The reaction Si2Cl6(g) → Si2Cl5* + Cl* (dissociative adsorption) at two neighbouring rebonded atoms at a step's foot (bare Si and bare Si) on Si(001)-(2×1):H surface with SB steps of the rebonded type, bare only at the reaction site (periodic surface cell, 4.73 nm²) was studied in r2SCAN+rVV10, where its ZPE contribution to the adsorption energy of the precursor state before reaction equals 0.01 eV and its change in zero-point energy from the separated reactants to the product equals 0.03 eV. The etch step *Zr + *OH + HF(g) → *Zr-F + H2O(g) (HF turning OH into H2O) on hydroxylated monoclinic ZrO2 (-111) slab, 4.5 bridging OH per nm² (1.33 nm^2 surface supercell) was studied in r2SCAN+rVV10, where its zero-point energy contribution to the adsorption energy prior to reaction equals 0.07 eV and its ZPE correction to the reaction energy (separated reactants → separated products) equals -0.01 eV. The ligand transfer O* + Hhfac → O-H* + hfac*, which hands hfac to a top Hf atom (originally bonded to 6 O) on unmodified (-111) face of monoclinic-phase HfO2 (1.31 nm^2 surface supercell) was studied in r2SCAN+rVV10, where its zero-point energy contribution to the adsorption energy prior to reaction equals -0.01 eV and its ΔE_ZPE for the reaction, from isolated reactants to product equals 0.00 eV. Within r2SCAN+rVV10, the etch step SF6(g) → 3 F (each on 1 Al) + SF3 (near the surface, with no covalent bond to it), where the SF3 is held as a cation (SF6 breaking its S-F bond) on Al (111) surface, no adsorbates (1.10 nm^2 surface supercell) is found to have a zero-point energy contribution to the adsorption energy prior to reaction of 0 eV and a ΔE_ZPE for the reaction, from isolated reactants to product of -0.15 eV. Within r2SCAN+rVV10, the reaction BH3(g) → BH2* + H* (dissociative adsorption; BH2 goes to the C atom and H to the Si atom) at two bonded surface atoms (bare Si and bare C) on otherwise hydrogen-covered 4H-SiC(11-20) (periodic surface cell, 1.07 nm²) (remark: the adsorbed state is at another site) is found to have a ZPE contribution to the adsorption energy of the precursor state before reaction of 0.14 eV. The reaction O-SiHCl2* + H → O-SiCl2* + H2 (hydrogen abstraction by a radical; following O-H* + SiHCl3 → O-SiHCl2* + HCl; the grafted Si is bonded to one O of the surface) on α-cristobalite SiO2(101) surface with 4.9 single silanol groups/nm² (slab area 1.63 nm² per cell) was studied in r2SCAN+rVV10 (remark: no other adsorption site was searched), where its zero-point vibrational energy (ZPVE) correction to the adsorption energy prior to reaction equals 0.01 eV. Within r2SCAN+rVV10, the reaction SiH2(g) + Cl* → SiH2Cl* (insertion in a surface bond) at a surface Ge atom on Cl-covered Ge(110) (periodic surface cell, 1.36 nm²) (remark: a structure isn't fully relaxed; includes the strain of a crowded layer) is found to have a ZPE contribution to the adsorption energy of the precursor state before reaction of 0.08 eV and a change in zero-point energy from the separated reactants to the product of 0.19 eV. Within r2SCAN+rVV10, the ligand transfer F* + TiCl4 → Cl* + TiFCl3, which hands Cl to a top La atom (originally bonded to 9 F) on LaF3(0001) slab (1.33 nm^2 surface supercell) is found to have a zero-point energy contribution to the adsorption energy prior to reaction of 0.03 eV. Within r2SCAN+rVV10, the reaction O-ZnEt* + N2O → O-Zn(OEt)* + N2 (oxidant's insertion; following O-H* + ZnEt2 → O-ZnEt* + C2H6; the grafted Zn is bonded to one O and one OH of the surface) on wurtzite-phase ZnO(0001) ALD starting surface with 5.6 bridging hydroxyls (OH) per nm² (periodic surface cell, 1.08 nm²) (remark: the polar slab has an unscreened field) is found to have a ZPE contribution to the adsorption energy of the precursor state before reaction of 0.03 eV and a ZPE correction to the reaction energy, separated reactants → separated products of 0.00 eV. The reaction GaCl3(g) + H* → GaCl2* + HCl(g) (exchange with a surface group; the molecule's Cl atom bonds to the surface group's H atom, and the rest of the molecule stays on the surface) at a surface N adatom on H-covered GaN(0001)-2×2 with N adatoms (1.05 nm² cell) was studied in r2SCAN+rVV10, where its ZPE contribution to the adsorption energy of the precursor state before reaction equals 0.03 eV and its ZPE correction to the reaction energy, separated reactants → separated products equals -0.13 eV. The etch step (*N)2(*NH)SiF + H2O(g) → (*N)(*NH)SiF(OH) + *NH (H2O breaking the Si-N back bond (to *N)) on β-Si3N4(0001) surface with 6.0 OH groups and 6.0 NH groups per nm² (supercell cross-section 1.50 nm²) was studied in r2SCAN+rVV10 (remark: the surface is metastable, as it has a lower form), where its zero-point contribution to the adsorption energy of the reactant equals 0.09 eV and its ΔZPE_rxn (separated reactants → product) equals 0.12 eV. The ligand transfer F* + Sn(acac)2 → acac* + SnF(acac), which hands acac to a top Al atom (originally bonded to 4 F and 2 O) on amorphous-phase AlOF (1.39 nm^2 surface supercell) was studied in r2SCAN+rVV10 (remark: one site of one small amorphous model; the starting site has a lower form), where its zero-point energy contribution to the adsorption energy prior to reaction equals 0 eV.